Computed values

* RuPd (No. 166): GGA-PBEsol ab-plane electron-phonon resistivity at 300 K 15.48 μΩ cm, phonon-limited electrical resistivity ρc at 300 K 11.29 μΩ cm, λep 0.565, conduction-electron mean free path at 300 K 3.998 nm
* ordered Hf0.5Zr0.5S1.5Se0.5 (No. 6), uniaxial [001] strain of +1%: rVV10 (remark: without LO-TO splitting) highest-frequency Γ mode without LO–TO splitting 303 cm^-1